Computed values

- Sn2HfS6 (space group P-3m1, trigonal): r2SCAN+rVV10 average volume per atom 23 A^3/atom
- BiAg6KO8 (space group Pm-3, cubic): r²SCAN total magnetic moment per atom 0.0 μB/atom